Computed values

Within DFT-LDA, K2TaBiO6 (P4/mmm, No. 123) is found to have a D(E) averaged from about 0.2 eV below to about 0.2 eV above EF of 0.230 states/eV per atom.